Calculated properties

compound & symmetry & case & functional & remark & result \\
\hline
clean Mo(110) & - & C atom (bonded to 3 H and C; one of 3 alike) of intact adsorbed (3-aminopropyl)triethoxysilane, coverage 0.65 per nm² & PBEsol ΔSCF on r²SCAN+rVV10 geometries & not checked against measurements; the hole is probably overscreened in this small cell & core-level C 1s binding-energy shift (relative to C bonded to 3 H and C in gaseous APTES, after adding the adsorbate-free surface's work function) -0.02 eV \\
O$_{2}$* → 2 O* over amidinate-covered Ir(111) at a Me-amd density of 2.5 nm⁻² & - & 1.61 nm² cell, Me-amd: N,N'-dimethylacetamidinate & RPBE//rev-vdW-DF2 & - & reverse activation energy relative to the separately adsorbed products 1.81 eV \\
Mo(C$_{6}$H$_{6}$)$_{2}$* → Mo(C$_{6}$H$_{6}$)* + C$_{6}$H$_{6}$* step on Si-terminated tetragonal-phase MoSi$_{2}$(112) at an Mo pre-coverage of 19.4 nm⁻² & - & 1.65 nm² cell & optB88-vdW//rev-vdW-DF2 & the same calculation in rev-vdW-DF2 missed its lab check on clean surfaces' barriers; the surface itself rearranges; an adsorbed state may be short-lived; the barrier may be far too high, as the path may not begin at the reactant's lowest pose; only an estimate, as no saddle converged & intrinsic activation energy of the surface step, from the adsorbed reactant 1.83 eV \\
freestanding anatase (I41/amd) TiO$_{2}$ (100) slab with 8 cation layers & - & 2×1 cell, with 4 NH3 taken up on each face per 72 Å² cell & PBEsol on r²SCAN+rVV10 geometries & not checked against measurements & E$_{surf}$ (mean of both faces, relative to the crystal and free NH3 at 0 K) 0.06 J/m2; binding energy per adsorbed NH$_{3}$ relative to the pristine film (negative for favorable binding) -0.706 eV \\
monoclinic zirconium(IV) oxide & P2$_{1}$/c & ($\mathrm{F_{O}}$ + $\mathrm{Ca_{Zr}}$) complex, charge 0, spin 1/2, on the O site with 3 Zr at a mean 2.09 Å, about C1 symmetry, nucleus: Zr with 7 O at 1.99 to 2.35 Å, 2.14 Å from the atom with the most spin & PBEsol on HSE06 geometries & this charge is never the stable one & ⁹¹Zr nuclear quadrupole coupling constant (NQCC) -40.1 MHz; N↑ − N↓ in the atom's Voronoi cell -0.009 electrons \\
zircon-type hafnium(IV) silicate & - & ($\mathrm{Ti_{Hf}}$ + $\mathrm{F_{O}}$) complex, charge 0, spin 1/2, about Cs symmetry, nucleus: Si with 4 O at 1.62 to 1.63 Å, 3.45 Å from the atom with the most spin & r²SCAN on HSE06 geometries & the isotropic part lacks core polarization & isotropic hyperfine constant a(²⁹Si) -6.97 MHz; ²⁹Si dipolar hyperfine coupling T (A∥ = a$_{iso}$ + 2T) -0.70 MHz \\
C & Fd-3m & S on C's site at the Lomer edge dislocation, Burgers vector 1/2⟨110⟩, line along ⟨110⟩, glide plane (001), core structure: 5/7 ring, one defect per 10.1 Å of line & HSE06 on r²SCAN geometries & the same calculation in r2SCAN missed its lab check in Si; the crystal between the cell's cores is strongly sheared & dislocation binding energy with the Fermi level at the middle of the band gap, positive if attractive, defect charge +1 in the bulk and 0 at the dislocation core 5.85 eV; E$_{b}$ to the dislocation (q = +2, E$_{b}$ > 0 attractive) 3.25 eV; E$_{b}$ to the dislocation (q = +1, E$_{b}$ > 0 attractive) 5.18 eV; E$_{b}$ to the dislocation (q = 0, E$_{b}$ > 0 attractive) 6.86 eV; E$_{b}$ to the dislocation (q = -1, E$_{b}$ > 0 attractive) 8.24 eV \\
SiH2(NHtBu)2 adsorbed on W(110), with half a layer of O in threefold hollows (2×1) & - & coverage 0.59 per nm², intact & r²SCAN+rVV10 & not checked against measurements; at best metastable, as a reacted form is lower in r2SCAN+rVV10 & adsorption energy, defined as E(adsorbate/surface) − E(surface) − E(free adsorbate) -1.47 eV \\